First-principles data

Compound  Symmetry  Case  observed  Functional  Remark  Result
Pd3In7  No. 229  Pd-site Au, substituted fraction x = 1/12  -  HSE06  doubtful  N(E) within ~0.4 eV of EF 0.182 states/eV per atom
CrSnO4  I-4m2  (100) surface, 5.7 Å film  -  r²SCAN+rVV10  -  electron affinity χ 5.45 eV
CoPdNi3  No. 8  -  -  EAM (force field)  -  GH 59.29 GPa; Hill-averaged Young's modulus 158.6 GPa; Hill-averaged Poisson ratio 0.337; polycrystalline P-wave velocity 5.025 km/s; vt (polycrystal) 2.490 km/s; θD^el 364.9 K
KGeH3  Pm  Sn substituting for Ge, 1 in 6  -  B1WC  -  calculated widest gap in the density of states around EF 3.434 eV; calculated energy of the lowest unoccupied state relative to the highest occupied state 3.434 eV
Hf2IrSi2(100) surface  No. 71  d_slab = 3.8 Å  -  HSE12+SOC  -  calculated energy gap 0.00 eV
La2TiIr4Ge3  No. 115  -  -  HISS  doubtful: the average over energy may be far from the value at the Fermi level itself, and can even change the other way  N(E) within ~0.4 eV of EF 0.456 states/eV per atom
AlB2(10-11) surface  No. 191  d_slab = 6.1 Å  -  r²SCAN  -  average nearest-neighbor distance 1.884 Å; film thickness (nucleus to nucleus) 4.457 Å; shortest interatomic distance 1.701 Å
beta-Cr2N(10-10) surface  -  d_slab = 12.3 Å  bulk Cr2N (P-31m): band gap = 0 eV (metallic, no gap)  HSE06  -  calculated energy gap 0.00 eV
Fe3Se4  No. 148  -  Fe3Se4 (monoclinic, pseudo NiAs type, C2/m): ordered moment = 2.27 μB (powder, for Fe, 4.2 K, Fe(2) site, 4(i), neutron diffraction)  PBEsol  -  N(E) within ~0.4 eV of EF 0.698 states/eV per atom; spin polarization near EF 11.63 %; maximum local spin moment 1.441 μ_B
CaAg2Zn2  I4/mmm  -  -  PET-MAD-S 1.6 (machine-learned potential)  -  lowest optical phonon frequency at Γ (imaginary shown as negative) 88.73 cm^-1
Ti4MnRh3(110) surface  No. 123  d_slab = 8.4 Å  -  PBEsol  -  electron work function 4.42 eV
Cu2Sb-type MnAlGe  -  Al-site Si, substituted fraction x = 1/8  -  PET-OMat-S (machine-learned potential)  -  ΔE_sub 0.51 eV
Pd2Au2Bi  -  (100) thin film, ≈14-Å-thick layer, indices in the ordered crystal's lattice basis  -  WC  -  N(E) within ~0.2 eV of EF 0.497 states/eV per atom
GaBNP  P3m1  (11-20) surface, 9.5 Å film  -  r²SCAN+D4  -  electron affinity χ 3.76 eV
BaSrSn2Se4  P2/m  Ag substituting for Sn (site 1 of 2), 1 in 8  -  PBEsol  -  unit cell dimension a 7.574 Å; lattice constant b 4.396 Å; unit cell dimension c 7.527 Å; average distance from the dopant site to its 6 nearest neighbors 3.080 Å; relative change in mean atomic volume -0.748 %
Ag2Cu7  I4/mmm  (110) surface, 5.8 Å film  -  PBEsol  -  N(E) within ~0.2 eV of EF 0.302 states/eV per atom
Hf4NbS10  No. 12  freestanding sheet, thickness of 2 layers  -  HSE06+D3(BJ)  -  N(E) within ~0.2 eV of EF 0.150 states/eV per atom
SrTcO3(100) surface  No. 12  d_slab = 12.2 Å  -  r²SCAN+rVV10  -  ionization energy 3.63 eV
Al2BPAs2  No. 156  Al-site Cd (next to 3 As and 1 P), substituted fraction x = 1/8  -  LDA  -  ΔE_sub 1.64 eV
15R-SiC  No. 160  Si-site Zn (site 3 of 5), substituted fraction x = 1/35  -  PBEsol  doubtful: the cell isn't fully relaxed  ΔE_sub 4.65 eV
PrB4  P4/mbm  -  -  HSE06  -  N(E) within ~0.4 eV of EF 0.102 states/eV per atom; spin polarization near EF -5.13 %; maximum local spin moment 1.947 μ_B
Zr4FeCu3(110) surface  No. 123  d_slab = 6.8 Å  -  HSE06  -  magnetic moment per atom 0.25 μB/atom
Sb2SSeTe  -  Sb-site Pb (site 4 of 6) in a sheet, substituted fraction x = 1/18  -  r²SCAN+SOC  doubtful: it includes the strain energy of another functional's geometry  ΔE_sub -0.69 eV
TiCo2Ni3Al4  P4mm  -  -  HSE06  -  ΔEf -0.53 eV/atom